Computed values

Task: estimate the r2SCAN+rVV10+SOC result for Sc₂S₂Se (R3̄m).
Answer: formation energy -2.12 eV atom⁻¹